- RbBrF2 [R-3m, no. 166]: DFT-PBEsol computed smallest direct gap 2.926 eV
- Co3Ge2S2 [R-3m, no. 166], +4.5% [0001]/[1-100] shear strain: DFT (LDA) net moment 0.07 μB/atom
- Re3Pb [P4mm], on the lattice of Mn3Pb: DFT-PBEsol density of states within about 0.4 eV of the Fermi level 1.014 states/eV per atom
- MnAu8Cu2 [C2/m, no. 12], -0.75% biaxial strain parallel to (100): HSEsol net moment 0.41 μB/atom
- Ba3SrMg4 [P4/mmm, no. 123], ε = +3% along [001], all other strain components zero: hybrid DFT (HSE06) computed band gap 0.00 eV
- GdZnGa [P6_3/mmc, no. 194]: DFT (r2SCAN) density of states within about 0.2 eV of the Fermi level 0.443 states/eV per atom, spin polarisation near the Fermi level -3.29 %, largest spin moment on one atom 6.910 μB
- YbPd2Pt [P4/mmm, no. 123], +1.6% biaxial strain parallel to (001): LDA+SOC volume 16.1 Å³/atom
- Ta7Cr [I4/mmm, no. 139]: r2SCAN+rVV10 density of states within about 0.2 eV of the Fermi level 1.180 states/eV per atom
- Mn2SSe [I41/amd]: PBEsol+SOC (remark: not the ground state) density of states within about 0.2 eV of the Fermi level 0.462 states/eV per atom, largest spin moment on one atom 4.247 μB, largest orbital moment on one atom, in size 0.012 μB
- PbSrPBr [R3m, no. 160]: N12 elastic constant C13 10.90 GPa, elastic constant C33 21.70 GPa, elastic constant C44 8.85 GPa, Poisson's ratio (Hill average) 0.250, longitudinal speed of sound in a polycrystal 2.641 km/s, transverse speed of sound in a polycrystal 1.526 km/s
- SrAuAl2Ge [I4mm, no. 107], pressure: 0.5 GPa: mBEEF density of states within about 0.2 eV of the Fermi level 0.250 states/eV per atom
- RhSn2 [Cmce, no. 64], [100] axis strained uniaxially by +2%: DFT (LDA) computed band gap 0.00 eV; vs experiment: unstrained RhSn2 (C16, I4/mcm): band gap 0 eV (a metal, no gap)
- Fe3Cu [Pmm2, no. 25]: BEEF-vdW (remark: doubtful: it includes the strain energy of another functional's geometry) energy relative to the P63/mmc order -29.60 meV/atom
- TaW2 [Fd-3m, no. 227]: DFT (r2SCAN) bulk modulus 270 GPa
- Ge3Sc2Se3Te3 [R3m, no. 160], +2.4% biaxial strain parallel to (0001): DFT (LDA) computed band gap 0.00 eV
- In3Al3P5Sb [P3m1, no. 156], +3% biaxial strain parallel to (10-10), zero out-of-plane strain: DFT (r2SCAN) mean distance to the nearest neighbour 2.510 Å, shortest distance from Al to its first shell of neighbours 2.408 Å, longest distance from Al to its first shell of neighbours 2.724 Å
- MgZnSe2 [P1, no. 1]: hybrid DFT (HSE06) volume 24.7 Å³/atom
- AuRh7 [Fm-3m, no. 225]: RPA@r2SCAN energy of formation 0.12 eV/atom
- TiRuRhTl [F-43m]: DFT-PBEsol bulk modulus 205 GPa
- Ni5Al3 [Cmmm]: DFT-PBEsol volume 11.3 Å³/atom
- CoRhCl6 [R-3, no. 148]: DFT-PBEsol (remark: doubtful: the run may have ended in a false, metastable or unconverged electronic or spin state) volume 19.2 Å³/atom
- ReF6 (rhenium(VI) fluoride) [R-3, no. 148], pressure: 1 GPa: HSE06+D3(BJ) net moment 0.14 μB/atom
- Zr3TiSb4 [P-6m2, no. 187], P-6m2 ordered phase, 50% dissimilar pairs: DFT (r2SCAN) volume 24.1 Å³/atom
- Mg3CdHfO6 [R3m, no. 160]: PET-OMat-S (machine-learned potential) bulk modulus 115 GPa
- CuCNSe [P6_3mc, no. 186]: DFT (r2SCAN) density 3.579 g/cm³, mean distance to the nearest neighbour 1.510 Å, lattice constant a 4.015 Å, lattice constant c 11.20 Å, mean distance from the Se site to its first shell of neighbours 1.823 Å
- Zn2HfZrN4 [P2/m]: hybrid DFT (HSE06) (remark: without LO-TO splitting) top optical phonon 667 cm-1
- BaAu [Pnma, no. 62]: hybrid DFT (HSE06) computed band gap 0.00 eV
- Co3PtNi2 [P3m1, no. 156]: DFT-PBEsol energy of formation 0.05 eV/atom
- Hg2Zn3S4Se [I-4m2]: DFT-PBEsol hole mass (harmonic mean over directions) 0.176 m_e, shear modulus (Hill average) 24.11 GPa, Young's modulus (Hill average) 64.72 GPa, elastic constant C11 107.0 GPa, elastic constant C12 37.68 GPa
- Rb3ClBr2 [P-3m1, no. 164]: DFT (r2SCAN) hole mass (harmonic mean over directions) 1.985 m_e, shear modulus (Hill average) 7.45 GPa, Young's modulus (Hill average) 19.14 GPa, elastic constant C11 24.35 GPa, elastic constant C12 8.16 GPa
- Mo2ReS3Se3 [Cm, no. 8]: DFT-PBEsol density of states within about 0.2 eV of the Fermi level 0.441 states/eV per atom
- PbMnZnF6 [P312]: rSCAN mean electron mass 0.61 m_e